{"formula": "InGaZnO4 in the amorphous phase", "case": "O atom (neighbours Ga at 1.83 Å (which has 3 O), Ga at 1.87 Å (4 O), Zn at 2.12 Å (4 O); 2.51 Å from the defect) at an O vacancy holding one H (charge 0; as H on metal; the missing O was bonded to 1 In, 1 Ga and 2 Zn; nearest metals Zn at 2.0 Å, Zn at 2.0 Å, Ga at 2.5 Å, In at 2.6 Å and Ga at 3.3 Å)", "xc": "LAK on r2SCAN geometries", "remark": "not checked against measurements; a learned potential made the glass; this form is never the stable one in HSE06", "oxygen-17 isotropic hyperfine coupling (HFC) [MHz]": -66.5, "¹⁷O hyperfine principal value (smallest in magnitude) [MHz]": -49.8, "¹⁷O hyperfine principal value (intermediate in magnitude) [MHz]": -50.5, "largest-magnitude principal value of the ¹⁷O hyperfine tensor [MHz]": -99.0}